Pt₃Cs₂Te₂O₁₂ [P1̄] by r2SCAN meta-GGA => mass density 6.03 g/cc, cohesive energy (E_coh) 4.06 eV/atom
marcasite-type MnSb₂, spin polarization neglected by r2SCAN meta-GGA => mass density 8.03 g/cc, cohesive energy (E_coh) 2.52 eV/atom, total DOS at the Fermi energy 1.47 per eV per atom
Ru₂CuLiO₆ [Immm] by r2SCAN meta-GGA => mass density 6.14 g/cc, E_compound − E_competing phases 31 meV/atom, cohesive energy (E_coh) 4.73 eV/atom, total DOS at the Fermi energy 0.20 per eV per atom
BiAg₅Se₄ [P2/c] by r2SCAN+D4 => mass density 7.85 g/cc, E_compound − E_competing phases 42 meV/atom
AuCl [I41/amd] by rev-vdW-DF2 => mass density 7.68 g/cc; vs measured: density 7.8 g/cm³ (293 K, pycnometry)
GaCuSe₂ [Pna2₁] by r2SCAN meta-GGA => mass density 5.54 g/cc, E_compound − E_competing phases 8 meV/atom, cohesive energy (E_coh) 3.51 eV/atom; vs measured: GaCuSe2 (I-42d): cohesive energy 3.456 eV per atom (mass spectrometry); GaCuSe2 (chalcopyrite, I-42d): density 5.57 g/cm³ (X-ray density, X-ray diffraction)
Fe2Pd3Pt3 [Pmmm] by r2SCAN meta-GGA => mass density 14.51 g/cc, E_compound − E_competing phases 5 meV/atom, cohesive energy (E_coh) 5.07 eV/atom, total DOS at the Fermi energy 0.63 per eV per atom
BaErCuS3 [Cmcm] by r2SCAN meta-GGA => mass density 5.66 g/cc, E_compound − E_competing phases -73 meV/atom
TiHoSi [P4/nmm] by r2SCAN meta-GGA => mass density 6.56 g/cc, E_compound − E_competing phases -35 meV/atom, total DOS at the Fermi energy 0.41 per eV per atom
Lu2I2Br [C2/m] by r2SCAN+D4 => mass density 6.96 g/cc, E_compound − E_competing phases 69 meV/atom
Li3Cr2Os3O12 [R3] by r2SCAN meta-GGA => mass density 7.54 g/cc, E_compound − E_competing phases 13 meV/atom, cohesive energy (E_coh) 5.24 eV/atom
BiPt₂Pd₆Gd [Amm2] by r2SCAN meta-GGA => mass density 13.74 g/cc, E_compound − E_competing phases 28 meV/atom, cohesive energy (E_coh) 4.70 eV/atom, total DOS at the Fermi energy 0.42 per eV per atom